transition-state theory on rev-vdW-DF2//r2SCAN+rVV10 predicts that the reaction O-H* + HfCp(OMe)3 → O-Hf(OMe)3* + CpH (HfCp(OMe)3 = (cyclopentadienyl)trimethoxohafnium) on a-SiO$_{2}$ with an OH site density of 4.1 sites/nm² (1.45 nm² cell, gas at 10 Pa) (remark: this method missed its lab check on sticking probabilities; one patch of a glass that a learned potential made; the adsorbed and transition states count from slightly different forms of the surface; the reference surface relaxed to a lower form; the slab has a lower form; with estimated vibrations) has a lg(r$_{net}$ / s⁻¹) per site, competing pathways excluded, T = 150 °C of -4.3, a lg(r$_{net}$ / s⁻¹) per site, competing pathways excluded, T = 250 °C of -4.6, a lg(r$_{net}$ / s⁻¹) per site, competing pathways excluded, T = 350 °C of -4.7 and a lg(r$_{net}$ / s⁻¹) per site, competing pathways excluded, T = 450 °C of -4.8.